Computed values

RPBE//rev-vdW-DF2 gives the reaction Al(dmap)(CH3)2* → Al(CH3)2* + dmap* on Al/Ni-terminated NiAl(110) (dmap: 1-dimethylamino-2-propoxide) (remark: this method puts whole depositions too far uphill) a ΔE_r (each adsorbed species calculated separately) of 0.33 eV. r2SCAN+rVV10 predicts that the reaction Ru(tmm)(CO)3 → C7H5O3Ru* + H* (by C-H scission, with the H going to the surface's N; Ru(tmm)(CO)3 = tricarbonyl(trimethylenemethane)ruthenium) on TiN (100), bare (1.16 nm² supercell) (remark: not checked against measurements) has a reaction energy to the adsorbed products, relative to the separated reactants of 0.11 eV. optB88-vdW//rev-vdW-DF2 predicts that CH3NC(CH3)(O)NCH3* dissociation into CH3NC(CH3)O* and CH3N* on Ir(111) (remark: not checked against measurements) has a ΔE_r (each adsorbed species calculated separately) of -1.73 eV. RPBE//rev-vdW-DF2 gives SiH2Cl2(ads) → SiH2Cl(ads) + Cl(ads) on HfSi(210) (Si termination, b < c < a setting) (remark: not checked against measurements) a ΔE_r (each adsorbed species calculated separately) of -0.63 eV. optB88-vdW//rev-vdW-DF2 gives the reaction Ni(cyclo[C(CHCH3)CHCHCHCH])(EtCp)* → Ni(EtCp)* + cyclo[C(CHCH3)CHCHCHCH]* on Ni-terminated δ-Ni2Si(100) (axes b < a < c) (remark: this method puts whole depositions too far uphill) a ΔE_r (each adsorbed species calculated separately) of -0.23 eV. HSE06-D3(BJ)//r2SCAN+rVV10 predicts that the reaction O-H* + Hf(NMe2)4 → O-Hf(NMe2)3* + HNMe2 (Hf(NMe2)4 = tetrakis(dimethylamido)hafnium) at a full inhibitor layer of acetylacetone (enol) (bound by Hacac + OH* → C5H7O2* + H2O; 3.6 per nm²) on non-crystalline Al2O3 with 7.2 surface OH groups per square nanometer (1.11 nm² supercell) (remark: not checked against measurements; one patch of a glass that a learned potential made; the slab has a lower form) has an overall energy change of reaction from isolated reactants to isolated products of 0.28 eV. rev-vdW-DF2 predicts that the formation of MoF3* and NH* from Mo(NH)F3* on the Mo/N-terminated (001) facet of β-phase Mo2N (remark: this method puts whole depositions too far uphill) has a ΔE_r (each adsorbed species calculated separately) of 0.56 eV. r2SCAN+rVV10 gives the reaction Ti(NMe2)4 → Ti(NMe2)3* + NMe2* (Ti(NMe2)4 = tetrakis(dimethylamido)titanium) on clean tungsten (110) surface (1.13 nm² supercell) (remark: not checked against measurements) a reaction energy to the adsorbed products, relative to the separated reactants of -3.52 eV. HSE06-D3(BJ)//r2SCAN+rVV10 gives the reaction BH2* + H* → BH* + H2(g) (elimination from an adsorbed fragment; the group's H leaves with the other site's H) at neighbouring atoms of two dimers in one row (Ge-BH2 and Ge-H) on otherwise H-terminated Si(001)-(2×1) (2.36 nm² surface cell) (remark: not checked against measurements; the surface rearranged as it relaxed) a ΔE_rxn (separated products, best site found) of 0.99 eV. optB88-vdW//r2SCAN+rVV10 predicts that the reaction [C4H10O3Si]H* + RuO4 → [C4H10O3Si]RuO3(OH)* at a full inhibitor layer of butyltrihydroxysilane (bound by Si(nBu)(OH)3 → SiC4H11O3* + H*; 2.8 per nm²), less one molecule per cell, on methylated amorphous SiO2 as a model for SiOCH, with 2.8 Si–CH3 nm⁻² and 1.4 OH nm⁻² (1.45 nm² supercell) (remark: not checked against measurements; one patch of a glass that a learned potential made; the slab may have a lower form) has a reaction energy to the adsorbed products, relative to the separated reactants of 0.17 eV. r2SCAN+rVV10//rev-vdW-DF2 gives the CH3C(CH2)(O)C(CH)CH2* + O* → CH3C(CH)(O)C(CH)CH2* + OH* step on the (10-11) surface of Ru (remark: not checked against measurements) a ΔE_r (each adsorbed species calculated separately) of 0.56 eV. r2SCAN+rVV10 gives the reaction HfCp(NMe2)3 → C11H22HfN3* + H* (by C-H scission; HfCp(NMe2)3 = (cyclopentadienyl)tris(dimethylamido)hafnium) at a full inhibitor layer of butyl(dimethylamino)dimethylsilane (bound by SiMe2(nBu)(NMe2) → SiC8H20N* + ½ H2; 1.3 per nm²) on clean copper (111) surface (1.48 nm² supercell) (remark: not checked against measurements; a product has no bond to the surface, and might desorb) a reaction energy to the adsorbed products, relative to the separated reactants of 0.30 eV. rev-vdW-DF2//r2SCAN+rVV10 predicts that the reaction N-H* + MoOF4 → N-MoOF3* + HF at a full inhibitor layer of acetic acid (bound by AcOH + NH2* → C2H3O2* + NH3; 4.3 per nm²) on amorphous Si3N4 with 4.3 NH2 and 4.3 NH per nm² (1.16 nm² cell) (remark: not checked against measurements; its edge-sharing tetrahedra may be unusually reactive; one patch of a glass that a learned potential made; the slab has a lower form) has a reaction energy to the adsorbed products, relative to the separated reactants of -0.48 eV and an overall energy change of reaction from isolated reactants to isolated products of 0.05 eV. optB88-vdW//r2SCAN+rVV10 predicts that the reaction SiMe3(NMe2) → SiMe3* + NMe2* (SiMe3(NMe2) = (dimethylamino)trimethylsilane) on amorphous WO3 with an OH density of 4.1 nm⁻², as a model of native W oxide (1.46 nm² supercell) (remark: not checked against measurements; one patch of a glass that a learned potential made) has an annealed-surface reaction energy, separated reactants to adsorbed products of -1.33 eV. PBE0-D3(BJ) on r2SCAN+rVV10 geometries predicts that the reaction Si-C + H2O → Si-OH + H-C of one molecule with one Si-C bond in amorphous Si40O40N18C10H14 cell representing SiOCN with 11 at.% H (one bond selected for low E_TS, r = 1.98 Å, θ(Si–C–X) = 101°/102°/140°, nearest neighbors of attacked Si: 3 O and 1 C, of leaving C: 2 H and 2 Si) (remark: the same calculation in r2SCAN+rVV10 missed its lab check on reaction energies; the glass is a bond-switching model) has a ΔE_r with respect to the isolated gas molecule and the empty glass host (exothermic if < 0) of -3.19 eV. rev-vdW-DF2//r2SCAN+rVV10 gives the reaction OctPO3H2 → C8H18O3P* + H* (by O-H scission; OctPO3H2 = octylphosphonic acid) on clean molybdenum (110) surface (1.54 nm² supercell) (remark: not checked against measurements) an annealed-surface reaction energy, separated reactants to adsorbed products of -3.74 eV.